Task: estimate the rev-vdW-DF2 on r2SCAN+rVV10 geometries result for the reaction P-O + HCl → P-Cl + H-O of one molecule with one P-O bond in phosphosilicate glass (PSG) with P:Si = 1:8 (Si32P4O74 model) (at one 1.58 Å bond picked for a low product, with the attacked P bonded to 4 O, and the leaving O to 1 P and 1 Si at an angle of 143° to the bond) (remark: not checked against measurements; the glass is a bond-switching model).
Answer: relative energy ΔE of the reactant complex (free gas + empty glass = 0) -0.05 eV

Task: estimate the r2SCAN on r2SCAN+rVV10 geometries result for the reaction Si-CH3 + H2 → Si-H + CH4 of one molecule with one Si-CH3 bond in porous organosilicate glass (SiCOH) with two methyl groups to three Si (modelled as Si27C18O45H54) (at one 1.84 Å bond picked for a low transition state, with the attacked Si bonded to 3 O and 1 C, and the leaving C to 3 H and 1 Si at angles of 109°, 111° and 112° to the bond) (remark: not checked against measurements; the glass is a bond-switching model).
Answer: relative energy ΔE of the reactant complex (free gas + empty glass = 0) -0.01 eV

Task: estimate the PBE0-D3(BJ) on r2SCAN+rVV10 geometries result for the reaction Si-C + HF → Si-F + H-C of one molecule with one Si-C bond in amorphous SiBCN with 8% H (modelled as Si28B24N54C8H10) (at one 1.82 Å bond picked for a low transition state, with the attacked Si bonded to 3 N and 1 C, and the leaving C to 1 B and 2 Si at angles of 106° and 133° to the bond) (remark: not checked against measurements; the glass is a bond-switching model; other bonds change too; this glass's gap and easiest reactions may be those of defects; counted from a lower form of the glass).
Answer: relative energy ΔE of the reactant complex (free gas + empty glass = 0) -0.69 eV

Q: What does PBE0-D3(BJ) on r2SCAN+rVV10 geometries give for the reaction Si-F + HF → Si-F + HF of one molecule with one Si-F bond in fluorinated silicate glass (SiOF) containing 7 at.% F (Si36F8O68 cell) (at one 1.58 Å bond picked for a low transition state, with the attacked Si bonded to F at 1.58, O at 1.60, O at 1.61 and O at 1.61 Å, and the leaving F to Si at 1.58 Å, the 2nd of 2 such) (remark: not checked against measurements; the glass is a bond-switching model)?
A: The relative energy ΔE of the reactant complex (free gas + empty glass = 0) is -0.35 eV.

Task: estimate the rev-vdW-DF2 on r2SCAN+rVV10 geometries result for the reaction Si-Si + H2O → Si-OH + H-Si of one molecule with one Si-Si bond in hydrogenated amorphous SiC with 42 atomic percent hydrogen (simulated as Si40C44H60) (at one 2.41 Å bond picked as typical, with the attacked Si bonded to 3 C and 1 Si, and the leaving Si to 3 C and 1 Si at angles of 100°, 104° and 118° to the bond) (remark: not checked against measurements; the glass is a bond-switching model).
Answer: relative energy ΔE of the reactant complex (free gas + empty glass = 0) 0.08 eV

Q: What does r2SCAN+rVV10 give for the reaction Si-O + H2O → Si-OH + H-O of one molecule with one Si-O bond in Zn2SiO4 (amorphous) (at one 1.62 Å bond picked as typical, with the attacked Si bonded to 4 O, and the leaving O to 1 Si and 2 Zn at angles of 120° and 141° to the bond) (remark: not checked against measurements; a learned potential made the glass; other bonds change too; the search is unsure in glasses with a metal)?
A: The relative energy ΔE of the reactant complex (free gas + empty glass = 0) is 0.11 eV.

Task: estimate the r2SCAN on r2SCAN+rVV10 geometries result for the reaction Ta-O + H2 → Ta-H + H-O of one molecule with one Ta-O bond in Ta2O5 (amorphous) (at one 2.02 Å bond picked as typical, with the attacked Ta bonded to 6 O, and the leaving O to 2 Ta at an angle of 167° to the bond) (remark: not checked against measurements; a learned potential made the glass; the search is unsure in glasses with a metal).
Answer: relative energy ΔE of the reactant complex (free gas + empty glass = 0) 0.07 eV

Q: What does rev-vdW-DF2 on r2SCAN+rVV10 geometries give for the reaction Si-CH3 + NH3 → Si-NH2 + CH4 of one molecule with one Si-CH3 bond in a-SiCN:H (39 at.% H, Si36N22C28H54) (at one 1.86 Å bond picked for a low transition state, with the attacked Si bonded to 2 N and 2 C, and the leaving C to 3 H and 1 Si at angles of 110°, 111° and 112° to the bond) (remark: not checked against measurements; the glass is a bond-switching model)?
A: The relative energy ΔE of the reactant complex (free gas + empty glass = 0) is -0.34 eV.

Task: estimate the r2SCAN on r2SCAN+rVV10 geometries result for the reaction Si-O + H2 → Si-H + H-O of one molecule with one Si-O bond in amorphous SiO2 containing one OH for every six silicon atoms (simulated as Si36O75H6) (at one 1.62 Å bond picked as typical, with the attacked Si bonded to 4 O, and the leaving O to 2 Si at an angle of 131° to the bond) (remark: not checked against measurements; the glass is a bond-switching model).
Answer: relative energy ΔE of the reactant complex (free gas + empty glass = 0) 0.53 eV

Q: What does PBE0-D3(BJ) on r2SCAN+rVV10 geometries give for the reaction Si-O + H2O → Si-OH + H-O of one molecule with one Si-O bond in densified amorphous SiO2 (at one 1.65 Å bond picked for a low transition state, with the attacked Si bonded to 4 O, and the leaving O to 2 Si at an angle of 123° to the bond) (remark: not checked against measurements; the glass is a bond-switching model)?
A: The relative energy ΔE of the reactant complex (free gas + empty glass = 0) is -0.44 eV.

Q: What does r2SCAN on r2SCAN+rVV10 geometries give for the reaction Si-N + H2O → Si-OH + H-N of one molecule with one Si-N bond in hydrogenated amorphous silicon carbonitride (SiCN:H) with 21% H (modelled as Si46N32C26H28) (at one 1.79 Å bond picked as typical, with the attacked Si bonded to 3 N and 1 C, and the leaving N to 3 Si at angles of 116° and 120° to the bond) (remark: not checked against measurements; the glass is a bond-switching model; this glass's gap and easiest reactions may be those of defects)?
A: The relative energy ΔE of the reactant complex (free gas + empty glass = 0) is -0.34 eV.

Q: What does r2SCAN on r2SCAN+rVV10 geometries give for the reaction C=C + HF → C(F)-CH of one molecule with one C=C bond in a-C:H network whose H atomic fraction is 36% (represented by C96H54) (at one 1.32 Å bond picked as typical, with the attacked C bonded to 3 C, and the double bond's other C to 3 C at angles of 116° and 126° to the bond) (remark: not checked against measurements; the glass is a bond-switching model)?
A: The relative energy ΔE of the reactant complex (free gas + empty glass = 0) is -0.40 eV.